DFT results

titanium impurity at the asymmetric Σ9 CSL boundary on (111)/(-1-15), tilted about [1-10], in fcc Cu, areal solute density 1/1.00 nm⁻²
functional: r2SCAN
remark: not checked against measurements
ΔE_seg,FS from substitutional bulk Cu, solute in as-cleaved position, negative if bound: 0.24 eV

Cl at the Cu/β-Si3N4 coincidence phase boundary, (111) plane of Cu against (0001) plane of β-Si3N4, one solute atom per 0.50 nm², with Si3N4 strained -0.3% and -0.3% to fit a 9:1 surface-cell match at 0° rotation
functional: r2SCAN
remark: not checked against measurements; an idealized interface, with no sites tried inside the Si3N4; the conductor would break within itself first; the fracture surfaces are metastable
fracture-surface segregation energy of a solute in Cu, from a bulk substitutional site to the Cu fracture surface, negative if bound: -4.31 eV

Ru at the Cu(111)/C-terminated 3C-SiC(-1-1-1) coincidence interface, one solute atom per 0.72 nm², with SiC strained -1.4% and -1.4% to fit a 13:9 surface-cell match at 13.9° rotation
functional: r2SCAN
remark: not checked against measurements; an idealized interface, with no sites tried inside the SiC
fracture-surface segregation energy of a solute in Cu, from a bulk substitutional site to the Cu fracture surface, negative if bound: 0.12 eV

ruthenium at the coincidence-lattice interface of copper (111) with the tantalum-terminated (0001) face of WC-type TaN, one solute atom per 0.66 nm², with TaN strained -0.6% and -0.6% to fit a 4:3 surface-cell match at 30° rotation
functional: r2SCAN
remark: not checked against measurements; an idealized interface, with no sites tried inside the TaN; the host has moments that may be an artifact; the conductor would break within itself first
solute segregation energy to the free TaN fracture surface relative to a substitutional site in bulk Cu (negative if bound): -1.44 eV